We ran RPBE on a single Nb adatom at an A step (with a square microfacet) of Ir(111) (remark: the same calculation in r2SCAN+rVV10 missed its lab check on metal adatoms) and found that its adsorption energy of the adatom attached to the step from the lower terrace, free-atom reference (negative = bound) is -7.955 eV.